Simulation summary

[r2SCAN+rVV10] Al3InSb4 (No. 215): bulk modulus B = 54 GPa
[r2SCAN+rVV10] InGa2N3 (Cm): bulk modulus B = 175 GPa
[r2SCAN meta-GGA] AlTi4C3 (No. 194): bulk modulus B = 183 GPa
[r2SCAN meta-GGA] Sc3GeN2 (No. 194): bulk modulus B = 150 GPa